DFT results

Task: estimate the r²SCAN result for Tc6RuRh (Amm2, orthorhombic).
Answer: calculated density 11.73 g/cm^3, E_coh per atom 6.25 eV per atom and density of states at the Fermi level 0.914 per eV per atom